Simulation summary

Task: estimate the r2SCAN+rVV10 result for the reaction O-V(NEtMe)3* → O-VH(NEtMe)2* + MeN=CHMe (β-hydride elimination; following O-H* + V(NEtMe)4 → O-V(NEtMe)3* + HNEtMe; the grafted V is bonded to one O of the surface) on α-cristobalite SiO2(101) with 4.9 Q3 silanols (single Si-OH) per nm² (1.63 nm² cell) (remark: not checked against measurements).
Answer: reaction energy (to the separated products) 2.30 eV, reaction energy (to the adsorbed products, before desorption) 1.47 eV and desorption energy of the gaseous product 0.83 eV

Task: estimate the r²SCAN result for an O atom (bonded to 3 In and 1 Ga; to 2 In and 1 Ga without the defect; 3.39 Å from the defect) at interstitial H (charge -1; as a hydroxyl; nearest metals Ga at 2.4 Å, In at 2.5 Å, In at 2.7 Å, In at 2.9 Å and In at 3.0 Å) in amorphous indium-gallium oxide (2:1 In:Ga) (remark: not checked against measurements; a learned potential made the glass; the structure isn't a minimum in HSE06; it may ionize in a larger cell; metals trap two of the electrons, and in HSE06 such forms are almost never as stable as charge +1; without the cell's charged background, about 0.2 eV higher per unit of positive charge; with the core hole its sign may differ).
Answer: initial-state O 1s binding-energy shift (relative to its element's mean in the defect-free film) 0.14 eV and initial-state O 1s binding-energy shift (relative to the same atom without the defect) 0.29 eV

Q: What does r2SCAN+rVV10 give for an N atom (in C6H18N3Sn; bonded to 2 C and Sn; one of 3 alike) of reacted Sn(NMe2)4 (split into C6H18FN3Sn (with F from the slab, with no bond to the surface) and C2H6N (on Si)) on Si(100)-(2×1), with one F on each dimer atom (coverage 0.85 per nm²) (remark: other products may be lower)?
A: The bond length N-C is 1.45 Å, the bond length N-Sn is 2.02 Å and the height above the adsorbate-free surface's top heavy atom is 2.6 Å.

Q: What does optB88-vdW//rev-vdW-DF2 give for the surface reaction ZrF4* + AlCl2* → AlCl2F* + ZrF3* on Al-terminated D0_23-ZrAl3(110) (remark: this method puts whole depositions too far uphill)?
A: The reaction energy (each species adsorbed separately) is 0.45 eV.

Task: estimate the B3LYP-D4/C-PCM result for the second intermediate in the aqueous cleavage of the Si-N bond of Si(OSiH3)3-NHSiH3 (a cluster model of silicon oxynitride) by H2PO4⁻ (3 further explicit waters, etchant at 1 mol/L, associative path; at this point: adduct).
Answer: Si-N distance (bond to the leaving group) 1.990 Å

Q: What does r²SCAN give for an O atom (bonded to 2 Ga and 1 Zn; 2.90 Å from the defect) at an O vacancy (charge 0; the missing O was bonded to 2 Ga and 1 Zn; nearest metals Ga at 1.3 Å, Ga at 1.5 Å, Zn at 3.1 Å, Ga at 3.9 Å and In at 3.9 Å) in amorphous InGaZnO4 of low density (5.24 g/cm³) (remark: not checked against measurements; a learned potential made the glass; with the core hole its sign may differ)?
A: The initial-state O 1s binding-energy shift (relative to its element's mean in the defect-free film) is 0.01 eV and the initial-state O 1s binding-energy shift (relative to the same atom without the defect) is -0.10 eV.

Q: What does r2SCAN with HSE06 band edges give for Ag_Li in ferroelectric LiO3Ta (in the growth that favours it most, with chemical potentials relative to the elements of 0 eV for Ag and -3.31 eV for Li) (remark: not checked against measurements)?
A: The formation energy with Fermi level at valence band top (charge +4) is -4.81 eV, the formation energy with Fermi level at valence band top (charge +3) is -3.82 eV, the formation energy with Fermi level at valence band top (charge +2) is -2.66 eV, the formation energy with Fermi level at valence band top (charge +1) is -0.90 eV, the formation energy with Fermi level at valence band top (charge 0) is 0.96 eV and the formation energy with Fermi level in mid gap is 0.96 eV.

Task: estimate the rev-vdW-DF2 result for CH2CH2I on acac-precovered Ru(0001) (2.5 acac/nm²) (1.59 nm² cell, acac: acetylacetonate) (remark: an adsorbed state may be short-lived).
Answer: shortest bond from adsorbate C to surface Ru 2.17 Å, shortest bond from adsorbate I to surface Ru 2.65 Å, longest C-H bond length within the adsorbate 1.13 Å, C-C bond length within the adsorbate 1.49 Å and C-I bond length within the adsorbate 2.33 Å

Q: What does BEEF-vdW on rev-vdW-DF2 geometries give for an ordered monolayer of the thiol C11H24OS (R-SH → RS* + H*, R = 11-hydroxyundecyl, H* on a surface anion) on clean wz-ZnO(10-10) surface (remark: not checked against measurements; a small difference, which magnifies errors)?
A: The reaction energy per added molecule (on going from 2.98 to 3.98 per nm², negative if favourable) is -2.1 eV and the reaction energy per added molecule (on going from 3.98 to 4.47 per nm², negative if favourable) is -1.4 eV.

Task: estimate the r2SCAN+rVV10 result for rock salt GaN with Ca on 18.8% of the cation sites and compensating vacancies on 6.25% of the N sites (stress-free, one quasi-random Ga39Ca9N45 cell).
Answer: volume per cation site 21.66 Å³

Task: estimate the HISS result for Sb_Cd in CdTe (net spin 0 μB at charge +1 and 1 μB at charge 0) (remark: one vibration describes it poorly; from an extrapolated curve; such barriers missed their lab check, and real ones can be far lower).
Answer: Marcus capture barrier (electron capture at charge +1) 0.06 eV

Q: What does a collision-limit estimate on r2SCAN-D4//PBE0-D3(BJ) give for the gas-phase reaction MoCl5(PH3) → MoCl5 + PH3 (remark: not checked against measurements; at the collision or kT/h limit)?
A: The log10 of an upper bound on the high-pressure rate constant in s⁻¹ (400 °C) is 13.1.

Q: What does r2SCAN+rVV10 give for cation-codoped polar orthorhombic ZrO2 containing Ba (3.12% of cation sites) and Nb (6.25% of cation sites) (stress-free, one quasi-random Zr29Nb2BaO64 cell, uniform polarization reversal with the polar and spacer layers swapping roles)?
A: The volume per cation site (at the transition state) is 34.44 Å³ and the computed band gap (at the transition state) is 3.63 eV.

Task: estimate the r²SCAN result for a Mg_Ga substituent at a Ga dangling-bond site with three N back-bonds near the SiO2/polar-Al0.25Ga0.75N interfaces (0.6 Å into the Al0.25Ga0.75N from interface 1, the metal face, (0001), of Al0.25Ga0.75N against SiO2) (remark: one site in one model; shallow levels aren't counted).
Answer: stable charge across the gap of Al0.25Ga0.75N 0.00 e

Task: estimate the r²SCAN result for the (N_Ge + In_Ge) complex in Ge (in its lowest form at each charge).
Answer: relaxation volume (charge -1, Fermi level at the valence band top) -11.0 Å³, relaxation volume (charge -1, Fermi level at the conduction band bottom) -18.5 Å³, slope of the formation energy with tensile biaxial strain in the (001) plane (charge -1, Fermi level at the valence band top) 64 meV/%, slope of the formation energy with tensile strain under uniaxial stress along [110] (charge -1, Fermi level at the valence band top, minimum over orientations) 25 meV/% and slope of the formation energy with tensile strain under uniaxial stress along [110] (charge -1, Fermi level at the valence band top, maximum over orientations) 39 meV/%

Q: What does rev-vdW-DF2 give for atomic H adsorbed on Ru/Si-terminated CsCl-type RuSi(110) precovered with 6.2 N per nm² (0.97 nm² cell) (remark: this method missed its lab check on clean surfaces; the surface itself rearranges)?
A: The formation energy (against H2(g)) is -0.14 eV and the change in adsorption energy from the clean surface (positive if weaker) is 0.08 eV.